MoWS2Te2, two-dimensional (2D) nanosheet, +2.4% biaxial strain in its plane by HSE06@PBE -> valence band maximum below the vacuum level 5.24 eV
Y2OSe2, two-dimensional (2D) nanosheet by r²SCAN -> valence band maximum below the vacuum level 4.81 eV
HfSnS4, sheet, +1.5% uniaxial strain along a shortest lattice vector by PBEsol -> valence band maximum below the vacuum level 6.62 eV
SnSSe, sheet by PBEsol (remark: doubtful) -> valence band maximum below the vacuum level 6.31 eV
InBi2SbTe6, two-dimensional (2D) nanosheet by PBEsol (remark: doubtful) -> valence band maximum below the vacuum level 5.37 eV
AlCl3, two-dimensional (2D) nanosheet by PBE0@PBE -> valence band maximum below the vacuum level 9.29 eV
GaTe, two-dimensional (2D) nanosheet by HSE06@PBE -> valence band maximum below the vacuum level 5.65 eV
GaInSSe, two-dimensional (2D) nanosheet by LDA -> valence band maximum below the vacuum level 6.17 eV
Sn4S2SeTe, sheet by HSE06 -> valence band maximum below the vacuum level 4.20 eV
Bi3SbS6, sheet by LDA (remark: doubtful) -> valence band maximum below the vacuum level 6.28 eV
ordered PtSe1.5Te0.5, two-dimensional (2D) nanosheet by vdW-DF2 (remark: doubtful) -> valence band maximum below the vacuum level 5.25 eV
ordered Ga0.5Al0.5Te, two-dimensional (2D) nanosheet, +0.8% biaxial strain in its plane by PBE0@PBE (remark: doubtful) -> valence band maximum below the vacuum level 6.25 eV
W3S4Se2, two-dimensional (2D) nanosheet, +1.5% biaxial strain in its plane by PW91 (remark: doubtful) -> valence band maximum below the vacuum level 5.33 eV
Bi2S3, two-dimensional (2D) nanosheet, on the lattice of Bi2Se3 by HSE06@PBE -> valence band maximum below the vacuum level 6.93 eV
BN, sheet by PBE+D3 -> valence band maximum below the vacuum level 5.82 eV
Bi3In2GaSe6Te3, sheet by HSE06 (remark: doubtful) -> valence band maximum below the vacuum level 5.36 eV